r2SCAN+U predicts that BiMnAlO<sub>5</sub> in Pbam has a bulk modulus K of 186 GPa.

r2SCAN gives Ge<sub>4</sub>Si<sub>5</sub>O<sub>18</sub> in C2 an electronic dielectric constant of 2.60, a lowest zone-center optical phonon frequency of 50 cm-1 and a highest Γ-point phonon frequency including LO–TO splitting of 1198 cm-1.

the Boltzmann equation for a metal (on r2SCAN's electron-phonon coupling, with PBEsol's spin-orbit correction) gives Rh3AlBi2 in P-62m (spin-orbit: if heavy) a ρ<sub>ph</sub>(300 K) from r2SCAN with any SOC correction of 26.05 micro-ohm cm, a minimum over directions of the phonon-limited resistivity ρ at room temperature (r2SCAN, with SOC correction if any) of 9.91 micro-ohm cm, a resistivity along the most resistive direction divided by that along the least resistive (r²SCAN, any spin-orbit correction included) of 14.13, a conduction-electron mean free path at room temperature calculated with r2SCAN plus any correction for spin-orbit interaction of 5.3 nm, an electron transport relaxation time τ<sub>tr</sub> at room temperature (Drude model, r2SCAN, incl. any SOC correction) of 8.6 fs and a ρ(300 K) for 8 nm × 8 nm wire (r2SCAN, SOC-corrected where applicable) of 11.8 micro-ohm cm.

r2SCAN+rVV10 gives Mg<sub>3</sub>CdZn<sub>2</sub>Te<sub>6</sub> in Cm an enthalpy of formation of -0.76 eV per atom.

HSE06 predicts that indium(III) selenide in Cmc2<sub>1</sub> (carriers: electrons) has a HSE06 electron effective mass along the lightest direction of 0.36 mₑ, an effective mass m* of electrons along the axis of largest mass from the HSE06 hybrid functional of 0.41 mₑ, an assured electron density-of-states effective mass (HSE06) of 0.52 mₑ, an n-type Fermi surface complexity factor N<sub>v</sub>*K* from HSE06 of 2.2, an assured electron Fermi-surface complexity factor N<sub>v</sub>*K* at the HSE06 level of 1.7 and a smallest HSE06-calculated vertical energy difference between the electron band and the next band near the CB edge of 0.30 eV.

r2SCAN+U+rVV10 predicts that Pb2CdMnS2Br4 in C2/m has a volume per atom of 26.5 Å^3/atom.

r2SCAN gives LiPt<sub>4</sub>InBi<sub>3</sub> in P-6m2 a magnetic moment of 0.00 μ_B/atom.

r2SCAN gives Sc<sub>3</sub>Pt<sub>2</sub>AuSiSb<sub>2</sub> in Imm2 a magnetic moment of 0.00 μ_B/atom.